Task: estimate the r2SCAN result for monoclinic LaNbP2O12S (space group Cc).
Answer: C44 46.9 GPa, C55 46.8 GPa, C66 29.8 GPa, C15 14.5 GPa, C25 -14.7 GPa and C35 -1.9 GPa

Q: What does r2SCAN shifted to the HSE06 gap + SOC give for NaLiPo (space group Pnma)?
A: The static refractive index n(0) is 2.53, the ion-clamped dielectric constant is 6.38, the index of refraction n for 589 nm light is 2.81, the long-wavelength birefringence is 0.017, the birefringence at 589 nm is 0.042 and the lowest photon energy with direct absorption coefficient α_dir ≥ 1 μm⁻¹ is 1.42 eV.